Calculated properties

At the r2SCAN-D4//ωB97X-D3(BJ) level, the gas-phase dissociative electron attachment e⁻ + SiH2(NsBu2) → SiH(NsBu2) + H⁻ (remark: not checked against measurements) shows a thermochemical threshold energy at 0 K of 1.66 eV.